{"compound": "ScGe", "space_group": "Cmcm", "system": "dilute Ga solute", "method": "DFT (r2SCAN)", "remark": "it replaces Ge", "heat of solution at saturation [eV]": 0.08, "change of volume [Å³ per solute atom]": 1.4}
{"compound": "Lu3AlO6", "space_group": "R-3", "system": "(10-11) surface, ending in half a plane of Lu over O, from the bulk band edges", "method": "hybrid DFT (HSE06)", "electron affinity [eV]": -0.08}
{"compound": "CsNiCl3-type CsCdBr₃", "system": "Ag_Cd center", "method": "r2SCAN+rVV10 with HSE06 band edges", "transition level above valence band (+1/0) [eV]": 0.58, "transition level below conduction band (+1/0) [eV]": 3.54, "transition level above valence band (0/-1) [eV]": 1.36, "transition level below conduction band (0/-1) [eV]": 2.76}
{"compound": "HgCd₂Se₂S", "space_group": "Cmc2₁", "system": "Li_Hg center", "method": "DD-RSH-CAM", "remark": "further charges may be stable", "transition level above valence band (+1/-1) [eV]": 0.11, "transition level below conduction band (+1/-1) [eV]": 1.48}
{"compound": "LiTaO3", "system": "Ag migration by the interstitial mechanism, rhombohedral, charge +1", "method": "DFT (r2SCAN)", "remark": "this method missed its lab check", "migration barrier (in all three dimensions) [eV]": 1.98}
{"compound": "B-type Sc₂O₃", "space_group": "C2/m", "system": "V_Sc center, site 4i at 0.19 0 0.14", "method": "r2SCAN with HSE06 band edges", "remark": "further charges may be stable", "unpaired electrons (charge +3)": 0.00, "unpaired electrons (charge +1)": 0.00, "unpaired electrons (charge -2)": 1, "unpaired electrons (charge -3)": 0.00}
{"compound": "orthorhombic Zr₃N₄", "system": "V_N center, site 4c at 0.01 0.25 0.77, in equilibrium with the phases into which the crystal would decompose", "method": "r2SCAN with HSE06 band edges", "remark": "further charges may be stable", "formation energy with Fermi level at valence band top (charge +3) [eV]": -2.19, "formation energy with Fermi level at valence band top (charge +2) [eV]": -1.01, "formation energy with Fermi level at valence band top (charge +1) [eV]": 0.46}
{"compound": "(100)-oriented orthorhombic LaGaO₃ surface", "space_group": "Pnma", "system": "O termination above LaGaO, from the bulk band edges", "method": "DFT (r2SCAN)", "electron affinity [eV]": 2.23}
{"compound": "(103)-oriented LaIr₂Si₂ surface", "space_group": "I4/mmm", "system": "Ir termination above Si", "method": "DFT (r2SCAN)", "surface energy [J/m²]": 1.56}
{"compound": "Cu₂P₈Se₃Br₂", "space_group": "Pbcm", "method": "hybrid DFT (HSE06)", "calculated layer band gap [eV]": 2.42}
{"compound": "(100)-oriented ScZn₁₂ surface", "space_group": "I4/mmm", "system": "ScZn₄ termination above Zn and, on the other side, Zn termination above Zn and 4 Zn", "method": "DFT (r2SCAN)", "mean surface energy [J/m²]": 1.12, "mean tensile surface stress averaged over directions [N/m]": 2.2}
{"compound": "(210)-oriented cubic perovskite KNiF₃ surface", "system": "KF termination above NiF₂, from the bulk band edges", "method": "r2SCAN+U", "ionization energy [eV]": 6.41}